Formula; Space group; System; Functional; Remark; Result; expt.
SnPtO4; P2/m; V substituting for Sn, 1 in 4; r²SCAN+rVV10; -; ΔE_sub -2.3 eV; -
ADP (H₆PNO₄); I-42d, no. 122; Si_N center, on 1 of 4 sublattice sites; r²SCAN; -; "calculated width of the largest electronic gap close to EF 5.751 eV; calculated occupied-unoccupied gap 0.000 eV"; undoped H6PNO4 (I-42d): optical gap 6.8 eV (approximate one-photon absorption edge)
MgCd₃Hg₂Te₆; C2, no. 5; Al_Hg center (site 2 of 2), on 1 of 6 sublattice sites; HSE; doubtful; ΔE_sub 0.3 eV; -
Fe₂CoAl₄; I4/mmm, no. 139; Ni_Al center, on 1 of 16 sublattice sites; HSE; doubtful: the average over energy may be far from the value at the Fermi level itself, and can even change the other way; density of states within about 0.4 eV of the Fermi energy 0.303 states/eV per atom; -